DFT results

When p-type conduction in Cu₂InBS₄ (space group I-4) is calculated with r2SCAN + spin-orbit coupling, the Seebeck coefficient at 300 K and a carrier concentration of 1e+18 cm⁻³ is 728 uV/K, the Seebeck coefficient at 300 K and a carrier concentration of 1e+19 cm⁻³ is 530 uV/K, the Seebeck coefficient at 300 K and a carrier concentration of 1e+20 cm⁻³ is 333 uV/K and the Seebeck coefficient at 300 K and a carrier concentration of 1e+21 cm⁻³ is 149 uV/K.
When conduction-band electrons in ScTiSbO₆ (space group P-31c) is calculated with r2SCAN + spin-orbit coupling, the Seebeck coefficient at 300 K and a carrier concentration of 1e+18 cm⁻³ is -664 uV/K, the Seebeck coefficient at 300 K and a carrier concentration of 1e+19 cm⁻³ is -466 uV/K, the Seebeck coefficient at 300 K and a carrier concentration of 1e+20 cm⁻³ is -274 uV/K and the Seebeck coefficient at 300 K and a carrier concentration of 1e+21 cm⁻³ is -121 uV/K.
When p-type conduction in AlTaS₄ (space group P2/m) is calculated with r2SCAN + spin-orbit coupling (remark: The undoped crystal's own electrons and holes change the coefficient by 10 μV/K or more up to 10¹⁸ per cm³ at 300 K, up to 10²⁰ at 600 K and up to 10²⁰ at 900 K, and the second set's often at heavier doping and lower temperature too. Those values, of which some even have their sign reversed, hang on the gap, and on giving electrons and holes the same relaxation time. r2SCAN usually makes a gap too narrow. HSE06 gives these bands a gap of 0.55 eV), the Seebeck coefficient at 300 K and a carrier concentration of 1e+18 cm⁻³ is 218 uV/K, the Seebeck coefficient at 300 K and a carrier concentration of 1e+19 cm⁻³ is 288 uV/K, the Seebeck coefficient at 300 K and a carrier concentration of 1e+20 cm⁻³ is 149 uV/K and the Seebeck coefficient at 300 K and a carrier concentration of 1e+21 cm⁻³ is 61 uV/K.
When p-type conduction in ordered In₀.₂₅Ga₀.₇₅N (space group P3m1) is calculated with HSE06 + spin-orbit coupling, the Seebeck coefficient at 300 K and a carrier concentration of 1e+18 cm⁻³ is 625 uV/K, the Seebeck coefficient at 300 K and a carrier concentration of 1e+19 cm⁻³ is 427 uV/K, the Seebeck coefficient at 300 K and a carrier concentration of 1e+20 cm⁻³ is 233 uV/K and the Seebeck coefficient at 300 K and a carrier concentration of 1e+21 cm⁻³ is 52 uV/K.